According to DFT-PBEsol, a 3-atom Mg cluster on bare TiN(111), ending in Ti (unreacted with the surface) (remark: the same calculation in r2SCAN+rVV10 missed its lab check; the slab's magnetism may be an artefact; the heaped form may be barely stable, or a saddle) has an energy of the heaped or upright form less the flat-lying form of 1.61 eV.

According to LAK on r2SCAN geometries, an In atom (with a share of the trapped electrons; neighbours O at 2.14, 2.18, 2.19 and 2.19 Å; nearest metal Ga at 2.64 Å; 2.55 Å from the defect) at an O vacancy holding one H (charge -1; as H on metal; the missing O was bonded to 1 In, 1 Ga and 2 Zn; nearest metals Zn at 1.7 Å, Ga at 2.0 Å, Zn at 2.3 Å, In at 2.5 Å and Zn at 3.2 Å) in amorphous InGaZnO4 of low density (4.75 g/cm³) (remark: such values missed their lab check, which had only other elements; a learned potential made the glass; it may ionize in a larger cell; metals trap two of the electrons, and in HSE06 such forms are almost never as stable as charge +1) has a quadrupole coupling constant C_Q of ¹¹⁵In of -238 MHz and a quadrupolar asymmetry of 0.50.

According to DFT (r2SCAN), a defect pair of B incorporated on the Si sublattice and a C self-interstitial (B_Si–C_i) in 4H-SiC (4H polytype, charge +1, Cs symmetry, local vibrational mode: the 5th highest of 5, mostly of atoms other than the defect's C and B, in a phonon gap) has an E_kin(atom)/E_kin(mode) for one C at 1.48 Å from the defect C of 0.38 and an E_kin(atom)/E_kin(mode) for one C at 1.47 Å from the defect C of 0.30.

At the HSE06 on r2SCAN geometries level, SnO2 (P42/mnm) with W on 6.25% of the Sn sites (1.7×10²¹ cm⁻³) (periodic array of neutral dopants, at the undoped r2SCAN lattice, no spin-orbit coupling) (remark: not checked against measurements; one dopant per cell can't show mixed charge states; dopant states pin the Fermi level, so the carrier count is an estimate) shows a number of free electrons per dopant atom of 0.20.

According to DFT (r2SCAN), sphalerite-structure Al0.67Sc0.33N:Ga (33.3 at.% of cations) (0 GPa, Sc16Al16Ga16N48 quasirandom supercell, single configuration) has a lattice constant a of 4.580 angstrom.

At the DFT (r2SCAN) level, interstitial Na at the intrinsic stacking fault on (111) in ZnTe (F-43m) (charge +1) (remark: not checked against measurements) shows a minimum segregation energy over sites in the planar fault, for the side of the polar fault on which the defect has the lower energy, negative if bound to the fault of -0.191 eV.

According to scalar-relativistic Hartree-Fock, a neutral F atom interacting with a neutral Y atom in vacuum (lowest potential curve found, separated-atom asymptote set to zero) (remark: not checked against measurements) has an interaction energy at a separation of 0.15 Å of 11531.1 eV, an interaction energy at a separation of 0.2 Å of 6783.5 eV, an interaction energy at a separation of 0.25 Å of 4287.0 eV, an interaction energy at a separation of 0.3 Å of 2812.7 eV, an interaction energy at a separation of 0.35 Å of 1914.1 eV and an interaction energy at a separation of 0.4 Å of 1350.3 eV.

At the r2SCAN-D4//ωB97X-D3(BJ) level, the gas-phase dissociative ionization e⁻ + InMe2(SMe) → InMe(SMe)⁺ + CH3 + 2 e⁻ (remark: not checked against measurements) shows a reaction threshold energy from thermochemistry at 0 K of 8.78 eV.